{"compound": "rhombohedral cesium rubidium copper antimonide Cs4RbCuSb2", "space_group": "R-3m", "method": "HSE06", "Cs5CuSb2–Rb5CuSb2 mixing energy (R-3m endmembers as reference) [meV atom⁻¹]": 15.41}